Computed values

At the DFT (r2SCAN) level, cubic AgMgPtZr in F4̄3m shows a formation energy of -0.61 eV/atom.
According to DFT (r2SCAN), hexagonal PtRhTa in P6₃/mmc has a formation energy of -0.61 eV/atom.
At the DFT (r2SCAN) level, SnGeSi6 in Pmm2 (at 2 GPa) shows a lowest optical-branch frequency at the BZ center (negative for an imaginary mode) of 75.54 cm^-1.
According to hybrid DFT (HSE06), TaRu5Si4 in P4/mmm has a mean atomic volume of 12.8 Å³/atom.
According to MACE-MPA-0 (machine-learned potential), tetragonal RuZn₂ in P4/mmm has a formation energy of 0.06 eV/atom.
At the DFT-PBEsol level, trigonal Ga₅InSb₆ in P31m shows a formation energy of -0.10 eV/atom.
According to r2SCAN+rVV10, PtCo2Si2 in P4/mbm (remark: doubtful: it includes the strain energy of another functional's geometry) has a formation energy of -0.43 eV/atom.
At the DFT (r2SCAN) level, Ta2WCo in Fm-3m (on the lattice of Ta2WRu) shows an average nearest-neighbour interatomic distance of 2.762 Å and a mean distance between the cobalt site and the 8 closest atoms of 2.762 Å.